First-principles data

Si–O scission in SiO2 by F⁻(aq) with NH4⁺(aq) (cluster model: Si(OSiH3)(OH)2-OSiH3), reactants plus 3 explicit H2O, preformed etchant complex conc. 1 M, associative mechanism / PBE0-D3(BJ)/SMD//B3LYP-D4 (remark: this method missed its lab check; the change with temperature is unreliable) / log10 of the Eyring rate constant per bond (s⁻¹) at 80 °C and 1 M preassociated etchant 1.4
cubic NiAl (space group Pm-3m, cubic), vacancy-mediated migration of Co, Al-site substitutional–vacancy pair, vacancy also on the Al site / optB86b-vdW on r2SCAN geometries (remark: not checked against measurements) / solute–vacancy binding energy (positive = attractive) 0.10 eV
pristine Cu(111), reaction HfCp(NMe2)3 → C11H22HfN3* + H* (by C-H scission; HfCp(NMe2)3 = (cyclopentadienyl)tris(dimethylamido)hafnium) at a full inhibitor layer of 1,3-dimethylimidazol-2-ylidene (bound by IMe → C5H7N2* + ½ H2; 3.4 per nm²), 1.48 nm² periodic slab model / r2SCAN+rVV10 (remark: not checked against measurements; the inhibitors move aside, over an unknown barrier) / E_TS relative to the separated reactants 0.99 eV / E_a from the adsorbed state 1.82 eV / increase in TS energy caused by the inhibitor, relative to the uninhibited surface, each at its best site 1.64 eV
a free-standing (001) film of 6 cation layers cut from polar orthorhombic (Pca21) ZrO2, polar axis c, with 2 H2O taken up on each face and 1 × (H⁺ taken off on the positive face and H⁺ added on the negative face) per 27 Å² cell / r2SCAN+rVV10 (remark: not checked against measurements; sensitive to the arrangement of H) / vacuum level offset ΔE_vac (positive polar face minus negative polar face) 0.50 eV
pristine Ru(0001), reaction Hf(OtBu)4 → C16H35HfO4* + H* (by C-H scission; Hf(OtBu)4 = tetrakis(tert-butoxo)hafnium) at a full inhibitor layer of pyridine (bound by pyridine → pyridine*; 2.5 per nm²), cell footprint 1.57 nm², gas pressure set to 10 Pa / transition-state theory on r2SCAN+rVV10 (remark: not checked against measurements; assumes that the H is carried off; the inhibitors move aside, over an unknown barrier; with estimated vibrations) / log10(r_net / s⁻¹) per site at 150 °C, competing reactions neglected -9.6 / log10(r_net / s⁻¹) per site at 250 °C, competing reactions neglected -8.9 / log10(r_net / s⁻¹) per site at 350 °C, competing reactions neglected -8.4
corundum (Al2O3), point defect Cu_i, charge 0, spin 1/2, about C1 symmetry, nucleus: Al with 5 O at 1.79 to 2.21 Å and 1 Cu at 2.12 Å, with the most spin / HSE06 (remark: this charge is never the stable one) / ²⁷Al nuclear quadrupole coupling constant (NQCC) -19.2 MHz / EFG asymmetry (V_xx − V_yy)/V_zz 0.09 / Voronoi spin population of the atom 0.255 electrons / spin-up minus spin-down s occupation in the atom's PAW sphere 0.121 electrons / N_p↑ − N_p↓ in the atom's PAW sphere 0.073 electrons / integrated d spin density inside the atomic PAW sphere 0.008 electrons
oxygen vacancy in amorphous indium–gallium–zinc oxide (In:Ga:Zn atomic ratio 2:1:1), sample #8, 171 atoms / HSE06 + transition-state theory with r2SCAN prefactors (remark: a learned potential made the glass; not checked against measurements) / log₁₀(D / cm² s⁻¹) in charge state +2 at 100 °C -23.5 / log₁₀(D / cm² s⁻¹) in charge state +2 at 200 °C -19.0 / log₁₀(D / cm² s⁻¹) in charge state +2 at 300 °C -16.0 / log₁₀(D / cm² s⁻¹) in charge state +2 at 400 °C -14.0
RhCl2(a) → RhCl(a) + Cl(a) on the Rh(111) surface with a preadsorbed silicon density of 15.9 atoms/nm², periodic surface cell of 1.01 square nanometres / optB88-vdW//rev-vdW-DF2 (remark: the same calculation in rev-vdW-DF2 missed its lab check on clean surfaces' barriers; a bond is so stretched that an adsorbate may be little more than its pieces) / activation energy (E_a) relative to the adsorbed reactant state 0.35 eV
amorphous 1:1:4 indium-gallium-zinc oxide, O atom (bonded to 1 Ga and 2 Zn at 1.84 to 1.94 Å), quenched structure 4, no defects / HSE06 on r2SCAN geometries (remark: such values missed their lab check; a learned potential made the glass) / electric quadrupole coupling constant C_Q of the O-17 nucleus 1.90 MHz
S on an interfacial Si site (coincidence interface, Si-terminated CoSi2(111) / Ta-terminated WC-type TaN(0001)), Si replaced by a solute atom 1.2 Å from the interface, coverage one solute per 0.86 nm², 7 and 12 surface cells matched, relative rotation 10.9°, TaN strained -2.2% and -2.2% / r2SCAN (remark: not checked against measurements; an idealized interface, with no sites tried inside the TaN) / segregation energy relative to a substitutional site in bulk CoSi2 (negative = favorable segregation) -1.04 eV
(101)-oriented α-cristobalite SiO2 with a single-silanol surface concentration of 4.9 × 10¹⁴ cm⁻², surface O atom (bonded to H and Si, and to Al of the adsorbate; donating an H bond to O; 0.2 Å below the adsorbate-free surface's top heavy atom) beside intact adsorbed Al2Me6, at a coverage of 0.61/nm² / PBEsol ΔSCF on r2SCAN+rVV10 geometries (remark: its lab check passed, but had no case like this; partly dissociated, with a bond stretched by over 18%) / O 1s core-electron binding energy (CEBE) from the adsorbate-free substrate's vacuum level on a scale anchored to one measured line 539.34 eV / O 1s relative binding energy (substrate line set to zero) 1.40 eV
water-induced Si–O bond scission in aqueous Si(OH)3-OSiF3 (a molecular model of SiO2), in pure water, 3 extra waters treated explicitly, associative pathway other than the most favorable one found / r2SCAN-D4/SMD//B3LYP-D4 (remark: this method missed its lab check) / Gibbs free energy of activation ΔG‡ at 25 °C for the greatest climb from the reactants or any previously reached minimum 75.7 kJ/mol
a-HfO2 slab with 6.7 surface OH per nm², reaction SiMe3(NEt2) → SiMe3* + NEt2* (SiMe3(NEt2) = (diethylamino)trimethylsilane), cell footprint 1.19 nm², gas pressure set to 10 Pa / transition-state theory on optB88-vdW//r2SCAN+rVV10 (remark: r2SCAN+rVV10 missed its lab check on sticking probabilities; one patch of a glass that a learned potential made; with estimated vibrations) / base-10 logarithm of the unimolecular rate constant from the adsorbed state in s⁻¹ at 250 °C -5.7
amorphous In-Ga-Zn oxide (In:Ga:Zn = 1:3:2), O atom (bonded to 2 Ga and 1 Zn; 3.11 Å from the defect) at interstitial H (charge -1; as H on metal; nearest metals In at 1.8 Å, Zn at 2.0 Å, In at 2.8 Å, Ga at 2.9 Å and Zn at 3.2 Å) / r2SCAN (remark: such values missed their lab check; a learned potential made the glass; usually not the lowest form at this charge) / electric quadrupole coupling constant C_Q of the O-17 nucleus 4.29 MHz / electric-field-gradient (EFG) asymmetry η 0.75
intermediate complex in the ligand exchange ScBr3 + Zn(C2H5)2 → Sc(C2H5)Br2 + Zn(C2H5)Br in the gas phase, singlet state, off-pathway, with both old and new bonds present / PW6B95-D3(BJ)//ωB97X-D3(BJ) (remark: not checked against measurements) / relative enthalpy at 298 K (vs. separated reactants) -136.7 kJ/mol
amorphous Si2N2O with surface coverages of 1.7 nm⁻² for NH2, 3.4 nm⁻² for OH and 3.4 nm⁻² for NH, reaction O-H* + SiCl4 → O-SiCl3* + HCl, 1.18 nm² periodic slab model / r2SCAN+rVV10 (remark: this method missed its lab check on barriers; its edge-sharing tetrahedra may be unusually reactive; one patch of a glass that a learned potential made; the slab has a lower form) / E_a from the adsorbed state 0.51 eV / E_TS relative to the separated reactants 0.06 eV
zinc-blende GaAs (space group F-43m), vacancy of As, charge +1, atom: Ga with 3 As at 2.50 to 2.60 Å and 1 Ga at 3.01 Å, 2.0 Å from the defect / r2SCAN ΔSCF (remark: such values missed their lab check, which had only other elements; one k-point can split like atoms by about 0.3 eV) / Ga 2p core-level shift relative to the perfect crystal 0.01 eV / initial-state Ga 2p binding-energy shift with respect to the pristine crystal 0.16 eV / screening contribution to the Ga 2p binding-energy shift with respect to the pristine crystal -0.15 eV
gas-phase dissociation TaCl4(dmp) → TaCl3(dmp) + Cl, dmp: 3-dimethylaminopropyl / ωB97M-V//ωB97X-D3(BJ) (remark: not checked against measurements) / bond strength (BDE, 0 K) 3.72 eV
a free-standing (101) film of 6 cation layers cut from tetragonal (P42/nmc) Hf0.5Zr0.5O2, indexed on a 3.6 × 3.6 × 5.2 Å cell, Hf and Zr in alternate planes, with 2 H2O taken up on each face per 45 Å² cell / PBEsol on r2SCAN+rVV10 geometries (remark: not checked against measurements) / energy with respect to the bulk monoclinic (P21/c) phase and isolated H2O at 0 K 171.9 meV per cation / energy of the parent bulk crystal relative to the bulk monoclinic (P21/c) phase 106.6 meV per cation
reaction Mo((CH3)3CN)2(N(CH3)2)2* → Mo(CH3C(CH2)(CH3)N)((CH3)3CN)(N(CH3)2)2* + H* on Mo(110) precovered with 4.6 O per nm², periodic surface cell of 1.75 square nanometres / optB88-vdW//rev-vdW-DF2 (remark: the same calculation in rev-vdW-DF2 missed its lab check on clean surfaces' barriers) / activation energy (E_a) relative to the adsorbed reactant state 1.20 eV / TS energy vs. gas-phase reactant -2.98 eV / E_TS(covered) − E_TS(clean), both relative to the gas phase 0.85 eV
diamond-cubic Ge (space group Fd-3m, cubic), point defect N_Ge, q = -1 / PBEsol (remark: from a small supercell, whose images affect the defect strongly; the host's gap nearly or wholly closes in this functional; the force constants are rough) / diagonal element of the isotropic on-site force-constant matrix of N 6.5 eV/Å²
monolayer SnTe in the SnS structure, -2% strain in the ZZ direction, AC lattice constant fixed, relaxed from a polar geometry / r2SCAN+rVV10 (remark: not checked against measurements) / 2D stress σ along the armchair direction (σ > 0 for tension) -0.39 N/m / σ_zigzag (2D, tension positive) -0.92 N/m
the gas-phase reaction Zr(N(CH3)2)4 → Zr(CH3NCH2)(N(CH3)2)2 + HN(CH3)2 / transition-state theory on r2SCAN-D4//PBE0-D3(BJ) with Lindemann falloff (remark: the same calculation in ωB97M-V missed its lab check on main-group rates; the saddle lies below the separated products) / log k upper limit (base 10, k in s⁻¹) at 300 °C and 100 Pa N2 -2.7
rock-salt VC (space group Fm-3m, cubic) / optB88-vdW//rev-vdW-DF2 (remark: not checked against measurements) / formation enthalpy -0.50 eV/atom; vs measured: formation enthalpy -100 kJ/mol (NaCl-type)